Calculations on TiSnS2Te2 (P3m1) (fixed ZrSnS2Te2 cell) with LDA+SOC yield a density of states within about 0.2 eV of the Fermi level of 0.292 states/eV per atom.

With TM, we obtain for TaAg2Cu3 (P4mm) (at 4 GPa) a density of states within about 0.2 eV of the Fermi level of 0.512 states/eV per atom.

Calculations on Ti4InSiC2 (P-6m2) with vdW-DF-C09 yield a density of states within about 0.2 eV of the Fermi level of 0.402 states/eV per atom.

Calculations on BaCuPF (P4/nmm) (fixed BaMnPF cell) with r²SCAN yield a density of states within about 0.2 eV of the Fermi level of 0.375 states/eV per atom.

Calculations on CaLaPt4 (F-43m) with LDA (VWN) yield a density of states within about 0.2 eV of the Fermi level of 0.752 states/eV per atom.

Calculations on WIr2Cu (I4/mmm) with HISS yield a density of states within about 0.2 eV of the Fermi level of 0.304 states/eV per atom and a mean Fermi velocity of 7.976 10⁵ m/s.

Calculations on GaAl3N3P (Cm) (biaxially strained by -1.5% in the (010) plane) with PBEsol yield a density of states within about 0.2 eV of the Fermi level of 0.022 states/eV per atom, an energy relative to the unstrained cell of 4.689 meV/atom and a mean in-plane stress, positive in tension of -4.044 GPa.

Calculations on MoPAs (Cmc2_1) with HSE06 yield a density of states within about 0.2 eV of the Fermi level of 0.111 states/eV per atom.

With LDA, we obtain for LaPtAl4Ge2 (R-3m) (on the lattice of LaNiAl4Ge2) a density of states within about 0.2 eV of the Fermi level of 0.243 states/eV per atom.

Calculations on AlB2-type TiB2 (P6/mmm) (-1.2% biaxial strain in the (10-10) plane) with LDA yield a density of states within about 0.2 eV of the Fermi level of 0.130 states/eV per atom.

With PBEsol, we obtain for ZrCuInAl (Pmmm) a density of states within about 0.2 eV of the Fermi level of 0.358 states/eV per atom, a mean Fermi velocity of 5.718 10⁵ m/s, a shear modulus (Hill average) of 67.12 GPa, a Young's modulus (Hill average) of 168.0 GPa, a Drude plasma energy (mean over directions) of 4.592 eV and a resistivity times mean free path, ρλ (mean over directions) of 16.11 10⁻¹⁶ Ω m².

Calculations on ZrInSi2 (P4/mmm) (fixed ZrInAl2 cell) with r²SCAN yield a density of states within about 0.2 eV of the Fermi level of 0.486 states/eV per atom, a Drude plasma energy (mean over directions) of 7.275 eV, a Drude plasma energy (in the basal plane) of 7.505 eV, a Drude plasma energy (along c) of 6.793 eV, a resistivity times mean free path, ρλ (mean over directions) of 8.880 10⁻¹⁶ Ω m² and a resistivity times mean free path, ρλ (in the basal plane) of 8.401 10⁻¹⁶ Ω m².

Calculations on Ta2HfSi2C5 (P3m1) with PBEsol yield a density of states within about 0.2 eV of the Fermi level of 0.323 states/eV per atom.

With vdW-DF2, we obtain for Sc3NiAl3Si2 (P-62m) a density of states within about 0.2 eV of the Fermi level of 0.520 states/eV per atom.

Calculations on Ti3Ir2Pt (P4/mmm) (biaxially strained by +2.4% in the (001) plane) with LDA yield a density of states within about 0.2 eV of the Fermi level of 1.091 states/eV per atom, an energy relative to the unstrained cell of 15.07 meV/atom and a mean in-plane stress, positive in tension of 5.489 GPa.

Calculations on MgTi2Zr (P4mm) with PBEsol yield a density of states within about 0.2 eV of the Fermi level of 0.818 states/eV per atom, a shear modulus (Hill average) of 41.52 GPa, a Young's modulus (Hill average) of 106.5 GPa, an elastic constant C11 of 164.6 GPa, an elastic constant C12 of 29.08 GPa and an elastic constant C13 of 58.64 GPa.

Calculations on Cu5In (C2/m) (biaxially strained by +1.5% in the (001) plane) with r²SCAN yield a density of states within about 0.2 eV of the Fermi level of 0.302 states/eV per atom, an energy relative to the unstrained cell of 4.173 meV/atom and a mean in-plane stress, positive in tension of 3.147 GPa.

Calculations on NbCoNiAl (F-43m) (uniaxial strain ε = +1% along [111]) with PBEsol yield a density of states within about 0.2 eV of the Fermi level of 1.005 states/eV per atom, a mean Fermi velocity of 2.109 10⁵ m/s, a spin polarisation near the Fermi level of -21.48 %, a largest spin moment on one atom of 0.489 μB, an energy relative to the unstrained cell of 0.906 meV/atom and a uniaxial stress, positive in tension of 1.945 GPa.

With SCAN, we obtain for TiNi5 (Cmmm) a density of states within about 0.2 eV of the Fermi level of 1.039 states/eV per atom.

Calculations on MoAl (Pmma) (fixed MoPt cell) with vdW-DF3-opt1 yield a density of states within about 0.2 eV of the Fermi level of 0.575 states/eV per atom and a mean Fermi velocity of 5.375 10⁵ m/s.

With r²SCAN, we obtain for Zr2TiAuN (P4/mmm) a density of states within about 0.2 eV of the Fermi level of 0.434 states/eV per atom, a spin polarisation near the Fermi level of 23.96 % and a largest spin moment on one atom of 0.529 μB.

With PBEsol, we obtain for HfGe (Fm-3m) a density of states within about 0.2 eV of the Fermi level of 0.267 states/eV per atom, a mean Fermi velocity of 4.941 10⁵ m/s, a Drude plasma energy (mean over directions) of 2.828 eV and a resistivity times mean free path, ρλ (mean over directions) of 32.89 10⁻¹⁶ Ω m².

With PBEsol, we obtain for IrPt (P4/nmm) a density of states within about 0.2 eV of the Fermi level of 1.111 states/eV per atom and a mean Fermi velocity of 4.552 10⁵ m/s.

With optPBE-vdW, we obtain for FePd2Cu (P4/mmm) (+1.5% uniaxial strain along [001]) a density of states within about 0.2 eV of the Fermi level of 0.707 states/eV per atom, a mean Fermi velocity of 4.310 10⁵ m/s, a spin polarisation near the Fermi level of -54.39 %, a largest spin moment on one atom of 3.000 μB, an energy relative to the unstrained cell of 0.471 meV/atom and a uniaxial stress, positive in tension of 0.998 GPa.

With r²SCAN, we obtain for Ta2VMo (Fm-3m) a density of states within about 0.2 eV of the Fermi level of 1.246 states/eV per atom and a mean Fermi velocity of 5.011 10⁵ m/s.

With HSE06, we obtain for Hf2Sb (I4/mmm) a density of states within about 0.2 eV of the Fermi level of 0.686 states/eV per atom and a mean Fermi velocity of 3.363 10⁵ m/s.

With rVV10, we obtain for TiPt2S3Se3 (P3m1) (biaxially strained by -3% in the (0001) plane) a density of states within about 0.2 eV of the Fermi level of 0.131 states/eV per atom, an energy relative to the unstrained cell of 17.71 meV/atom and a mean in-plane stress, positive in tension of -4.492 GPa.

With r²SCAN, we obtain for RhIr2Al4 (R-3m) (fixed RhCo2Al4 cell) a density of states within about 0.2 eV of the Fermi level of 0.363 states/eV per atom.

With r2SCAN+D3(BJ)-ATM, we obtain for TaSnSSe3 (P3m1) a density of states within about 0.2 eV of the Fermi level of 0.365 states/eV per atom.

Calculations on Nb4Ti2Mo3 (P-3m1) with optB86b-vdW yield a density of states within about 0.2 eV of the Fermi level of 1.198 states/eV per atom.

With vdW-DF3-opt2, we obtain for CaYZn4 (Immm) a density of states within about 0.2 eV of the Fermi level of 0.587 states/eV per atom.

Calculations on InAl2GaN2Sb2 (Pm) with r²SCAN yield a density of states within about 0.2 eV of the Fermi level of 0.145 states/eV per atom.